1. clean ruthenium (0001) versus OH-terminated amorphous SiO2 (4.1 OH/nm²), initial uptake of (2,4-dimethylpentadienyl)(ethylcyclopentadienyl)ruthenium after the inhibitor aniline (100 Pa; a full layer wherever it stays), 10 Pa precursor partial pressure: transition-state theory on rev-vdW-DF2//r2SCAN+rVV10 (no better than guessing on published processes) (remark: this method missed its lab check on sticking probabilities; first steps on ideal surfaces, not a film's selectivity; one patch of a glass that a learned potential made; the limits are for a further step that takes 1 s or no time; the slab has a lower form; this approach missed its lab check on selectivity; uptake on Ru(0001) may be too high; uptake on SiO2 is rough) lower bound on the base-10 logarithm of the uptake rate on Ru(0001) relative to SiO2 at 150 °C 0.1, upper bound on log10 of the uptake-rate ratio, Ru(0001) to SiO2, at 150 °C 9.5